At the r²SCAN level, an O atom (bonded to 2 In and 2 Zn; to 2 In, 1 Ga and 2 Zn without the defect; 2.84 Å from the defect) at an O vacancy holding one H (charge +1; as H on metal; the missing O was bonded to 2 In and 2 Zn; nearest metals Zn at 1.7 Å, Zn at 1.8 Å, In at 2.5 Å, In at 2.7 Å and Zn at 3.6 Å) in amorphous indium gallium zinc oxide with an atomic ratio of In:Ga:Zn = 3:1:1 (remark: such values missed their lab check; a learned potential made the glass) shows an oxygen-17 quadrupolar coupling C_Q of -1.68 MHz and a η (EFG) of 0.52.
At the r2SCAN ΔSCF on r2SCAN+rVV10 geometries level, a surface Ge atom (bonded to 2 Si and Ge, and to Al of the adsorbate; 0.3 Å below the adsorbate-free surface's top heavy atom) beside intact adsorbed AlMe2Cl on Si0.5Ge0.5(100)-p(2×2) (clean, asymmetric-dimer model) (surface coverage 0.82 nm⁻²) (remark: its lab check passed, but had no case like this; one random arrangement of the alloy; a 3p hole stands in for the 3d one; at best metastable, as a reacted form is lower) shows a Ge 3d5/2 binding energy (referenced to the vacuum level of the adsorbate-free surface, calibrated to one measured line) of 33.68 eV, a ΔE_B(Ge 3d5/2) relative to the substrate line of -0.23 eV, an initial-state contribution to the substrate-referenced germanium 3d5/2 binding-energy shift of -0.26 eV and a core-hole screening contribution to the Ge 3d5/2 BE shift relative to the substrate signal of 0.03 eV.
According to RPBE//r2SCAN+rVV10, the reaction Zr(NMe3)* + NMe3(g) → Zr(NMe3)2* at the added Zr atom (originally bonded to 6 F) on β-ZrF4(100) decorated with a single ZrF4 unit (cell area 1.54 nm²) (remark: not checked against measurements) has a reaction energy of the ligand's uptake of 0.01 eV.
According to LAK on r2SCAN geometries, an O atom (bonded to 3 In and 1 Zn; to 4 In and 1 Zn without the defect; 3.64 Å from the defect) at interstitial H (charge -1; as a hydroxyl; nearest metals Zn at 2.3 Å, Zn at 2.4 Å, In at 3.0 Å, Ga at 3.0 Å and In at 3.0 Å) in a-InGaZnO4 model prepared by cooling at 270 K/ps (remark: such values missed their lab check; a learned potential made the glass; metals trap two of the electrons, and in HSE06 such forms are almost never as stable as charge +1) has an oxygen-17 quadrupolar coupling C_Q of 3.90 MHz.
According to optB88-vdW//rev-vdW-DF2, CH3CCH(ads) → CH3CC(ads) + H(ads) on Ti5Si3(0001) with mixed Si/Ti termination (remark: the same calculation in rev-vdW-DF2 missed its lab check; the program warned about an electronic state) has an E_TS − E_IS, with the adsorbed reactant as initial state of 1.19 eV and an E_a,app (from the gas-phase reactant) of -2.99 eV.
According to r²SCAN, a Ga atom (bonded to 4 O and 1 H; to 5 O without the defect; 1.79 Å from the defect) at an O vacancy holding two H (charge +2; as one H on metal and a hydroxyl; the missing O was bonded to 3 Ga; nearest metals Ga at 1.9 Å, Ga at 2.0 Å, Ga at 2.1 Å, Zn at 3.0 Å and Ga at 3.1 Å) in amorphous gallium-zinc oxide (5:1 Ga:Zn) (remark: not checked against measurements; a learned potential made the glass; without the cell's charged background, about 0.2 eV higher per unit of positive charge; with the core hole its sign may differ) has a Ga 1s binding energy shift in the initial-state approximation, relative to the Ga mean in the pristine film of 0.81 eV and an initial-state contribution to the Ga 1s binding energy shift, referenced to the same atom with no defect present of 0.96 eV.
According to rev-vdW-DF2, the reaction Hf(CH3)(Cp)* → Hf(CH3)* + (Cp)* on Hf/N-terminated HfN(100) (remark: this method puts whole depositions too far uphill) has a reaction energy at infinite separation of the adsorbed species of 1.24 eV.
According to r2SCAN+rVV10//rev-vdW-DF2, the reaction CCC* → C2* + C* on Al/Cu-terminated θ-CuAl2(101) (remark: not checked against measurements; the surface itself rearranges) has a reaction energy at infinite separation of the adsorbed species of 0.51 eV.